With PBE+D3(BJ), we obtain for Nb3S4Se4V (#164) (+2% (0001) biaxial strain) a density of electronic states g(E) within roughly 0.4 eV on either side of the Fermi level of 0.589 states/eV per atom, a spin polarization near the Fermi level of 8.38 %, a maximum atom-resolved spin moment of 0.817 μ_B, a strain energy per atom of 7.045 meV/atom and an average in-plane stress (σ_xx + σ_yy)/2 (tensile > 0) of 2.992 GPa.
With PBEsol, we obtain for CuNi (#59) (remark: doubtful) a density of electronic states g(E) within roughly 0.4 eV on either side of the Fermi level of 0.973 states/eV per atom and a spin polarization near the Fermi level of -25.59 %.
Calculations on N3NbTaZr (#38) (+1.5% uniaxial deformation along [100], cell otherwise fixed) with PBE yield a density of electronic states g(E) within roughly 0.4 eV on either side of the Fermi level of 0.327 states/eV per atom.
With LDA, we obtain for NbO8Ti2W (#6) (-1% (001) biaxial strain) a density of electronic states g(E) within roughly 0.4 eV on either side of the Fermi level of 0.400 states/eV per atom, a strain energy per atom of 1.846 meV/atom and an average in-plane stress (σ_xx + σ_yy)/2 (tensile > 0) of -2.843 GPa.